TiCo2Ni3Al4 (P4mm) / GGA-PBEsol / elastic constant C33 236.5 GPa / elastic constant C44 121.5 GPa / Poisson's ratio ν_H in the Hill approximation 0.337